First-principles data

BEEF-vdW predicts that CuCd2InSe4 [Cm] has a volume of 28 Å³/atom.
DFT (PBEsol) gives monoclinic KLiCdS2 [P2/c, no. 13] a lowest optical phonon at the zone centre (negative if imaginary) of -139.6 cm⁻¹, a mean electronic relative permittivity of 4.267 and a long-wavelength refractive index (mean over directions) of 2.066.